First-principles data

At the revTPSS level, Tl3VSe4 (space group I-43m) (remark: doubtful) shows a harmonic mean of the directional hole effective masses of 0.843 m_e.
According to RPBE, an isolated sheet of ordered MoS0.5Se1.5 has a computed band gap of 1.61 eV.
At the r²SCAN level, FeCoPt2 (space group Fm-3m) (remark: not the ground state) shows a total magnetic moment per atom of 1.50 μB per atom.
According to GGA-PBE, half-Heusler MgAuSn (space group F-43m) (remark: without LO-TO splitting) has an ω_max(Γ) of 195 cm⁻¹.